Simulation summary

Task: estimate the r2SCAN-L result for Hf2NbSb [P4/mmm].
Answer: average DOS within approximately ±0.4 eV of the Fermi level 0.670 states/eV per atom

Q: What does DFT-HSE06 give for Cs2CdNiF6 [Fm-3m] (remark: not the ground state)?
A: The calculated maximum gap around the Fermi energy is 5.536 eV, the calculated energy of the lowest unoccupied state relative to the highest occupied state is 5.536 eV and the maximum local spin moment is 1.813 μB.

Task: estimate the DFT-HSE06 result for Ir₂Co₃NiAl₂ [No. 47].
Answer: total magnetic moment per atom 0.86 Bohr magnetons per atom

Q: What does r2SCAN+SOC give for titanium on the hafnium site (TiHf) (14-fold site) in Hf₂Pt [No. 227] (1 in 16) (remark: doubtful: it includes the strain energy of another functional's geometry)?
A: The substitution energy is 0.24 eV.

Q: What does DFT-HSE06 give for selenium on the arsenic site (SeAs) (site 4 of 4) in In₂Ga₃AlAs₆ [No. 25] (1 in 12) (remark: doubtful: it includes the strain energy of another functional's geometry)?
A: The substitution energy is 0.43 eV.

Q: What does vdW-DF-C09 give for the (010) W₄Mo₄Cr surface [No. 69] (14.0 Å film)?
A: The average DOS within approximately ±0.2 eV of the Fermi level is 0.708 states/eV per atom.

Task: estimate the DFT (LDA) result for a neutral vacancy on the gallium sublattice (VGa) (5-fold site) in Ca₂CuGa₃Al₄ [No. 115] (30-atom cell, from the pure elements) (remark: doubtful: it includes the strain energy of another functional's geometry).
Answer: defect formation energy 1.69 eV

Task: estimate the DFT (LDA) result for the (010) Si₃Ge₂Sn surface [No. 8] (4.0 Å film, hydrogen-capped).
Answer: ionization energy 4.97 eV

Task: estimate the DFT-PBEsol result for HfZr₄C₄ [No. 87].
Answer: average DOS within approximately ±0.4 eV of the Fermi level 0.294 states/eV per atom

Q: What does DFT-PBEsol give for a neutral vacancy on the tantalum sublattice (VTa) (14-fold site) in a sheet of Ta₂Se (54-atom cell, Se-rich) (remark: doubtful)?
A: The defect formation energy is 2.54 eV.

Task: estimate the r2SCAN+SOC result for the (010) Cs₂PdTe₂ surface [No. 71] (8.2 Å film) (remark: doubtful: it includes the strain energy of another functional's geometry).
Answer: surface energy per unit area 0.32 J m⁻²

Task: estimate the DFT-r2SCAN result for a sheet of Hf2Sn2PtSe10 [Cm] (1 layer).
Answer: CBM depth below vacuum 4.86 eV

Q: What does DFT-r2SCAN give for a neutral vacancy on the arsenic sublattice (VAs) in Al₄NPAs₂ [No. 25] (32-atom cell)?
A: The average DOS within approximately ±0.4 eV of the Fermi level is 0.112 states/eV per atom.

Q: What does HSE06+D3(BJ) give for tellurium on the selenium site (TeSe) (site 2 of 5) in TaSn₄Se₁₀ [No. 164] (1 in 30)?
A: The substitution energy is 0.66 eV.

Q: What does AM05 give for osmium on the iron site (OsFe) in CaRuFeSi₂ [No. 119] (1 in 5) (remark: doubtful: it includes the strain energy of another functional's geometry)?
A: The substitution energy is -0.13 eV.

Task: estimate the DFT-r2SCAN result for MgScPtAu [No. 216].
Answer: a 6.540 Å, volumetric mass density 10.95 g/cm3, mean nearest-neighbour distance 2.832 Å and minimum atomic pair distance r_min 2.832 Å